Calculated properties

When the (10-10) surface of Fe3La2 (P-3m1) (thickness t = 3.5 Å) is calculated with r²SCAN, the near-Fermi-level density of states (DOS, window half-width ≈ 0.2 eV) is 0.511 states/eV per atom, the spin polarization near the Fermi level is -12.36 % and the largest local magnetic moment (spin contribution) is 2.424 μ_B. We ran HLE16 on a neutral C monovacancy (site 1 of 2) in C3N (Cmmm) (32-site supercell) and found that its total spin magnetic moment of the cell is 2.001 μ_B. We ran r2SCAN+rVV10+SOC on a neutral W monovacancy (site 1 of 3) in W6NbTa (Cmmm) (32-site supercell) and found that its near-Fermi-level density of states (DOS, window half-width ≈ 0.4 eV) is 0.483 states/eV per atom. When Li replacing Ag (site 1 of 2) in Ag3Pt5 (C2/m) (sublattice concentration 1/9) is calculated with HSE06, the near-Fermi-level density of states (DOS, window half-width ≈ 0.4 eV) is 0.591 states/eV per atom.